crystal; symmetry; case; lab value; functional; result
alpha-cristobalite SiO2; P41212; (001) surface, 7.0 Å film; bulk SiO2 (phase not stated): band gap = 9.0 eV (300 K); DFT-LDA; theoretical E_gap 3.48 eV
antifluorite Ir₂P; -; (111) surface plane, 9.7 Å slab; -; r2SCAN meta-GGA; density of electronic states g(E) within roughly 0.2 eV on either side of the Fermi level 0.296 states/eV per atom